First-principles data

According to r²SCAN-D4//ωB97X-D3(BJ), the gas-phase dissociative ionization e⁻ + PGMEA → CH3OCH2CHCH3 + OAc⁺ (rearranged) + 2 e⁻ (parent molecule: 1-methoxy-2-propyl acetate) has a thermochemical threshold energy at 0 K of 11.29 eV. At the ωB97M-V//ωB97X-D3(BJ) level, the gas-phase ion-pair formation e⁻ + TaCl3(OEt) → TaCl3⁻ + OEt⁺ (rearranged) + e⁻ (remark: not checked against measurements; a ground state's spin is unsure) shows a thermochemical threshold energy at 0 K of 9.42 eV.